[WC] Zr2SeS in Imma (remark: doubtful: it includes the strain energy of another functional's geometry): mixing enthalpy with respect to P4/nmm ZrS and P4/nmm ZrSe = 26.93 meV per atom